{"formula": "NaPdH3", "sg": "Pm-3m", "xc": "r²SCAN", "formation energy [eV per atom]": -0.3}
{"formula": "CrThTe3", "sg": "Pnma", "xc": "r²SCAN", "formation energy [eV per atom]": -1.0}